Computed values

At the r2SCAN+rVV10 level, an isolated sheet of ScSb₃Te₆ shows an electron affinity of 4.48 eV.
At the HSE06@PBE level, the (100) surface of GeSiO4 in P-421m (4.3 Å film) shows an electron affinity of 5.02 eV.
At the HSE06@PBE level, an isolated sheet of WSeTe in P3̄m1, trigonal (layer count 1) (remark: doubtful) shows an electron affinity of 3.52 eV.
According to LDA, the (001) surface plane of MgTiO₃ in C2/m, monoclinic (11.8 Å slab) has an electron affinity of 6.10 eV.
At the PBEsol level, the (010) surface of GeSnO4 in Cmmm (9.8 Å film) shows an electron affinity of 6.26 eV.
According to HSE06@PBE, an isolated sheet of Sb₂S₃ in C2/m, monoclinic (2L) has an electron affinity of 4.59 eV.
At the PBE level, the (010) surface plane of K₂PtS₂ in Immm, orthorhombic (10.3 Å slab) shows an electron affinity of 3.77 eV.
According to HSE06@PBE, an isolated sheet of W₂SSe₃ in C2/m, monoclinic (2L) has an electron affinity of 3.22 eV.
According to PBE+D3(BJ), the (11-20) surface of Zn2SSe in R3m (3.9 Å film) has an electron affinity of 3.22 eV.
According to PBE, the (110) surface plane of BaWO₄ in I4₁/amd, tetragonal (11.3 Å slab) has an electron affinity of 2.42 eV.
Experiment gives HfO2 (phase not stated) an electron affinity of 2.5 eV. According to PBEsol, the (100) surface plane of rutile HfO₂ (4.9 Å slab) has an electron affinity of 3.54 eV.
According to PBEsol, the (100) surface plane of ZrTiO₄ in I4̄m2, tetragonal (7.8 Å slab) has an electron affinity of 3.79 eV.
At the PBE level, the (112̄0) surface plane of CdHgZnS₃ in P3m1, trigonal (6.1 Å slab) shows an electron affinity of 4.30 eV.
When CdS (P63mc) is measured, the electron affinity is 4.5 eV (approximate value). At the WC level, the (110) surface plane of zinc blende CdS (8.3 Å slab) shows an electron affinity of 4.11 eV.
At the PBEsol level, the (100) surface of In2AlNAs2 in Imm2 (3.8 Å film) shows an electron affinity of 4.18 eV.
Experiment gives the (110) surface of GaAs (F-43m) an electron affinity of 4.07 eV (single crystal, (110) face, photoelectric threshold minus gap). At the PBEsol level, the (110) surface of zinc-blende GaAs in F-43m (18.3 Å film) shows an electron affinity of 4.33 eV.
At the rVV10 level, an isolated sheet of CdCl2-type CoCl₂ in R3̄m, rhombohedral (2L) shows an electron affinity of 6.07 eV.
According to RPBE, the (100) surface plane of In₂BAs₃ in Imm2, orthorhombic (9.8 Å slab) has an electron affinity of 3.94 eV.
At the PBE level, the (010) surface of LiCa4GaAs4 in Cm (4.2 Å film) shows an electron affinity of 3.43 eV.
As measured, GeTe (R3m) has an electron affinity of 4.2 eV (2e+20 carriers per cm³, from Al-Al2O3-GeTe junction, tunnelling). At the PBEsol level, the (100) surface of cubic GeTe in Fm-3m (12.0 Å film) (remark: doubtful: the cells may differ in a second way, such as a distortion that only some of them made, so their differences needn't come from the stated change) shows an electron affinity of 3.81 eV.
According to HSE06@PBE, a sheet of Bi2Te2S in R-3m (3 layers) has an electron affinity of 4.45 eV.
At the RPBE level, the (112̄0) surface plane of GeSiCSn in P3m1, trigonal (7.4 Å slab) shows an electron affinity of 4.14 eV.
At the r²SCAN level, the (110) surface of Ba2YTaO6 in Fm-3m (6.0 Å film) shows an electron affinity of 2.51 eV.
According to PBE+D4, the (112̄0) surface plane of SrAl₂Si₂ in P3̄m1, trigonal (4.2 Å slab) has an electron affinity of 3.37 eV.